* beta-Si3N4, native nitrogen interstitial, charge +2, spin 1/2, about Cs symmetry, nucleus: N with 1 N at 1.17 Å and 1 Si at 1.74 Å, part of the defect and with the most spin: HSE06 smallest-magnitude principal value of the ¹⁴N hyperfine tensor 0.49 MHz, ¹⁴N A-tensor eigenvalue of intermediate magnitude -5.85 MHz, largest-magnitude principal value of the ¹⁴N hyperfine tensor 98.1 MHz, core-polarization correction to the ¹⁴N Fermi-contact hyperfine coupling -35.7 MHz
* α-GaN, germanium incorporated on the gallium sublattice neighboring a gallium vacancy, charge -1, spin 1/2, about Cs symmetry, nucleus: N with 3 Ga at 1.92 Å, with the most spin: HSE06 smallest-magnitude principal value of the ¹⁴N hyperfine tensor -1.08 MHz, ¹⁴N A-tensor eigenvalue of intermediate magnitude -1.08 MHz, largest-magnitude principal value of the ¹⁴N hyperfine tensor 115 MHz, core-polarization correction to the ¹⁴N Fermi-contact hyperfine coupling -39.4 MHz